Calculated properties

the aqueous oxidation of the Ge-Si bond of GeH3-SiH3 (a cluster model of SiGe) by H2O2 with F⁻, 3 further explicit waters, etchant at 1 mol/L, its parts already together, multistep oxidation by r²SCAN-D4/SMD//B3LYP-D4 (remark: this method missed its lab check; no saddle was found, so a constrained structure stands in for it; in ωB97M-V/SMD it lies below a neighboring minimum, so is no barrier from that side) -> Gibbs free energy of TS3 (Si-O bond formation) relative to the separated reactants at 25 °C 56.0 kJ mol⁻¹
Si–N bond cleavage by aqueous H<sub>2</sub>PO<sub>4</sub>⁻ in the silicon nitride cluster model Si(NHSiH<sub>3</sub>)(NH<sub>2</sub>)<sub>2</sub>-NHSiH<sub>3</sub>, associative attack at 1 molar etchant, with 3 more water molecules included explicitly by r²SCAN-D4/SMD//B3LYP-D4 (remark: this method missed its lab check) -> G(TS3, Si-N breaking) − ΣG(isolated reactants) at 25 °C 1.4 kJ mol⁻¹, ΔG of the product complex vs. separated reactants (25 °C) -32.1 kJ mol⁻¹
Si-H bond cleavage of cluster SiH<sub>2</sub>(GeH<sub>3</sub>)-H (SiGe model) by OH⁻(aq) with N(CH<sub>3</sub>)<sub>4</sub>⁺(aq), 3 extra explicit H2O, [preassociated etchant] = 1 M, associative mechanism by ωB97M-V/SMD//B3LYP-D4 (remark: this method missed its lab check; in ωB97M-V/SMD it lies below a neighboring minimum, so is no barrier from that side) -> relative Gibbs energy of the third transition state (hydrogen transfer, 25 °C, separated reactants = 0) 45.0 kJ mol⁻¹
aqueous cleavage of the Si-O bond of SiF-O at a corner of the cube Si8O12, whose other corners bear H (a cluster model of SiO2) by HF2⁻, associative attack at 1 molar etchant, with 3 more water molecules included explicitly by r²SCAN-D4/SMD//B3LYP-D4 (remark: this method missed its lab check; in ωB97M-V/SMD it lies below a neighboring minimum, so is no barrier from that side) -> relative Gibbs energy of the third transition state (hydrogen transfer, 25 °C, separated reactants = 0) 18.5 kJ mol⁻¹
H<sub>3</sub>O⁺-promoted hydrolysis of the Si–N bond of the Si3N4 model cluster SiF<sub>3</sub>-N(SiH<sub>3</sub>)<sub>2</sub> in water, associative attack at 1 molar etchant, with 2 more water molecules included explicitly by PBE0-D3(BJ)/SMD//B3LYP-D4 (remark: this method missed its lab check; in ωB97M-V/SMD it lies below a neighboring minimum, so is no barrier from that side) -> relative Gibbs energy of the third transition state (hydrogen transfer, 25 °C, separated reactants = 0) 34.9 kJ mol⁻¹
Si–Ge bond cleavage in Si(GeH<sub>3</sub>)(OH)F-GeH<sub>3</sub> (a cluster model of SiGe) by HF in aqueous solution, associative attack at 1 molar etchant, with 3 more water molecules included explicitly by LC-ωPBE-D3(BJ)/SMD//B3LYP-D4 (remark: this method missed its lab check; in ωB97M-V/SMD it lies below a neighboring minimum, so is no barrier from that side) -> Gibbs free energy of TS3 (2 H transfers) relative to the separated reactants at 25 °C 54.3 kJ mol⁻¹
Si–N bond cleavage by aqueous HF<sub>2</sub>⁻ in the silicon nitride cluster model Si(NHSiH<sub>3</sub>)F<sub>2</sub>-NHSiH<sub>3</sub>, associative attack at 1 molar etchant, with 3 more water molecules included explicitly by PBE0-D3(BJ)/SMD//B3LYP-D4 (remark: this method missed its lab check) -> Gibbs free energy of TS3 (Si-O bond formation) relative to the separated reactants at 25 °C 34.1 kJ mol⁻¹, ΔG<sub>IM4</sub> relative to the sum of the isolated reactants (adduct, T = 25 °C) 13.4 kJ mol⁻¹, relative Gibbs free energy of transition state 4 at 25 °C (Si–N bond cleavage and H transfer, separated reactants = 0) 18.1 kJ mol⁻¹
cleavage of the Si–O bond by aqueous HF<sub>2</sub>⁻ in the Si(OSiH<sub>3</sub>)F<sub>2</sub>-OSiH<sub>3</sub> cluster model of SiO<sub>2</sub>, associative attack at 1 molar etchant, with 2 more water molecules included explicitly by ωB97M-V/C-PCM//B3LYP-D4 (remark: this method missed its lab check; in ωB97M-V/SMD it lies below a neighboring minimum, so is no barrier from that side) -> relative Gibbs energy of the third transition state (hydrogen transfer, 25 °C, separated reactants = 0) 20.6 kJ mol⁻¹
breaking of the Si–N bond of the silicon nitride model cluster Si(NH<sub>2</sub>)<sub>2</sub>(OH)–NHSiH<sub>3</sub> by NH<sub>2</sub>OH in water, NH<sub>2</sub>OH attacking with its O, associative attack at 1 molar etchant, with 3 more water molecules included explicitly by ωB97M-V/SMD//B3LYP-D4 (remark: this method missed its lab check; in ωB97M-V/SMD it lies below a neighboring minimum, so is no barrier from that side) -> relative Gibbs energy of the third transition state (hydrogen transfer, 25 °C, separated reactants = 0) 45.7 kJ mol⁻¹
the aqueous cleavage of the Si-O bond of Si-OH at a corner of the cage Si4O6, whose other corners bear H (a cluster model of SiO2) by water (helped by H3PO4), 3 further explicit waters, etchant at 1 mol/L, associative path by r²SCAN-D4/SMD//B3LYP-D4 (remark: this method missed its lab check; in ωB97M-V/SMD it lies below a neighboring minimum, so is no barrier from that side) -> Gibbs free energy of TS3 (2 H transfers) relative to the separated reactants at 25 °C 35.1 kJ mol⁻¹
Si–N bond cleavage by aqueous H<sub>2</sub>F<sub>3</sub>⁻ in the silicon nitride cluster model Si(OH)F<sub>2</sub>-NHSiH<sub>3</sub>, associative attack at 1 molar etchant, with 3 more water molecules included explicitly by r²SCAN-D4/SMD//B3LYP-D4 (remark: this method missed its lab check; no saddle was found, so a constrained structure stands in for it) -> G(TS3, Si-N breaking) − ΣG(isolated reactants) at 25 °C -15.0 kJ mol⁻¹
cleavage of the Si–N bond of the silicon nitride cluster model Si(NH<sub>2</sub>)<sub>3</sub>-NH<sub>2</sub> by H<sub>3</sub>PO<sub>4</sub> in aqueous solution, associative attack at 1 molar etchant, with 4 more water molecules included explicitly by LC-ωPBE-D3(BJ)/SMD//B3LYP-D4 (remark: this method missed its lab check; in ωB97M-V/SMD it lies below a neighboring minimum, so is no barrier from that side) -> relative Gibbs energy of the third transition state (hydrogen transfer, 25 °C, separated reactants = 0) -82.3 kJ mol⁻¹
cleavage of the Si–Ge bond by aqueous HF<sub>2</sub>⁻ in the SiF<sub>3</sub>-Ge(GeH<sub>3</sub>)<sub>3</sub> cluster model of SiGe, associative attack at 1 molar etchant, with 3 more water molecules included explicitly by LC-ωPBE-D3(BJ)/SMD//B3LYP-D4 (remark: this method missed its lab check; the vibrations don't confirm a saddle) -> G(TS3, Si-Ge breaking) − ΣG(isolated reactants) at 25 °C 34.4 kJ mol⁻¹
aqueous Si-N bond-breaking etch reaction between two HF molecules and the Si(NH<sub>2</sub>)(OH)<sub>2</sub>-NHSiH<sub>3</sub> cluster model of SiN_x, 3 extra explicit H2O, [preassociated etchant] = 1 M, associative mechanism by r²SCAN-D4/SMD//B3LYP-D4 (remark: this method missed its lab check; no saddle was found, so a constrained structure stands in for it) -> G(TS3, Si-N breaking) − ΣG(isolated reactants) at 25 °C -37.8 kJ mol⁻¹
Al–P bond cleavage in AlCl2(H2O)-PH2 (a cluster model of AlP) by HF in aqueous solution, pathway with the entering group first bound to the metal, at 1 M etchant with 3 more explicit waters by ωB97M-V/C-PCM//B3LYP-D4 (remark: this method missed its lab check; in ωB97M-V/SMD it lies below a neighboring minimum, so is no barrier from that side; includes the metal's uptake of water; the metal may hold too few waters) -> G(TS3, Al-P breaking) − ΣG(isolated reactants) at 25 °C -119.0 kJ mol⁻¹
reaction SiF<sub>3</sub>-SiH<sub>2</sub>PH<sub>2</sub> + OH⁻ in water that cleaves the Si-Si bond (cluster model of P-doped silicon), associative attack at 1 molar etchant, with 3 more water molecules included explicitly by DLPNO-CCSD(T)/CBS//B3LYP-D4 plus ωB97M-V/SMD solvation (remark: this method missed its lab check; in ωB97M-V/SMD it lies below a neighboring minimum, so is no barrier from that side) -> Gibbs free energy of TS3 (2 H transfers) relative to the separated reactants at 25 °C -11.1 kJ mol⁻¹
the aqueous cleavage of the Si-N bond of Si(NH2)(OH)2-N(SiH3)2 (a cluster model of silicon nitride) by water (helped by NH3), 3 further explicit waters, etchant at 1 mol/L, associative path by LC-ωPBE-D3(BJ)/SMD//B3LYP-D4 (remark: this method missed its lab check; in ωB97M-V/SMD it lies below a neighboring minimum, so is no barrier from that side) -> relative Gibbs energy of the third transition state (hydrogen transfer, 25 °C, separated reactants = 0) 52.3 kJ mol⁻¹, relative Gibbs free energy of transition state 4 at 25 °C (Si–N bond cleavage and H transfer, separated reactants = 0) 54.0 kJ mol⁻¹
cleavage by HF with HCl of the Si–O bond of Si(NH<sub>2</sub>)<sub>3</sub>–OSiH<sub>3</sub>, a silicon oxynitride cluster, in aqueous medium, 3 extra explicit H2O, [preassociated etchant] = 1 M, associative mechanism by ωB97M-V/C-PCM//B3LYP-D4 (remark: this method missed its lab check; in ωB97M-V/SMD it lies below a neighboring minimum, so is no barrier from that side) -> relative Gibbs energy of the third transition state (hydrogen transfer, 25 °C, separated reactants = 0) -87.2 kJ mol⁻¹, Gibbs free energy at 25 °C of the fifth transition structure (breaking Si–O bond) referenced to the infinitely separated reactants -74.7 kJ mol⁻¹
the aqueous cleavage of the Ti-O bond of Ti(OH)2F-OTi(OH)3 (a cluster model of TiO2) by H3PO4, 3 further explicit waters, etchant at 1 mol/L, a path on which the metal first binds the new group by ωB97M-V/C-PCM//B3LYP-D4 (remark: this method missed its lab check; the vibrations don't confirm a saddle; includes the metal's uptake of water; the metal may hold too few waters; forms with a further bridge, which can be much lower, were left out) -> G(TS3, Ti-O breaking) − ΣG(isolated reactants) at 25 °C -10.4 kJ mol⁻¹
aqueous Si–N cleavage of the Si(NHSiH<sub>3</sub>)F<sub>2</sub>-NHSiH<sub>3</sub> cluster model of SiN_x with water as the reactant and NH<sub>3</sub> as the promoter, associative attack at 1 molar etchant, with 3 more water molecules included explicitly by LC-ωPBE-D3(BJ)/SMD//B3LYP-D4 (remark: this method missed its lab check; in ωB97M-V/SMD it lies below a neighboring minimum, so is no barrier from that side) -> relative Gibbs energy of the third transition state (hydrogen transfer, 25 °C, separated reactants = 0) 5.2 kJ mol⁻¹, TS4 Gibbs energy ΔG referenced to the separate reactants at 25 °C (Si–N bond rupture) 13.1 kJ mol⁻¹
aqueous SiH<sub>2</sub>(GeH<sub>3</sub>)-GeH<sub>3</sub> + HF + H<sub>3</sub>O⁺ reaction (Si–Ge cleavage, SiGe cluster model), 3 extra explicit H2O, [preassociated etchant] = 1 M, associative mechanism by r²SCAN-D4/SMD//B3LYP-D4 (remark: this method missed its lab check; in ωB97M-V/SMD it lies below a neighboring minimum, so is no barrier from that side) -> Gibbs free energy of TS3 (2 H transfers) relative to the separated reactants at 25 °C 119.7 kJ mol⁻¹
Si-N bond breaking in silicon nitride (modeled by the cluster Si(NH<sub>2</sub>)(OH)<sub>2</sub>-NHSiH<sub>3</sub>) by an aqueous etchant of HF plus HCl, 3 extra explicit H2O, [preassociated etchant] = 1 M, associative mechanism by ωB97M-V/SMD//B3LYP-D4 (remark: this method missed its lab check; no saddle was found, so a constrained structure stands in for it) -> G(TS3, Si-N breaking) − ΣG(isolated reactants) at 25 °C -62.8 kJ mol⁻¹